Simulation summary

Q: What does HSE06 give for Cs3PdH3 (P4/mmm)?
A: The computed band gap is 1.89 eV.

Task: estimate the PBE result for NiIn2S4 (Imma).
Answer: density 4.65 g/cm³, energy above competing phases 58 meV/atom and cohesive energy 3.54 eV/atom
As measured, NiIn2S4 (spinel, Fd-3m) has a density of 4.794 g/cm³ (X-ray density).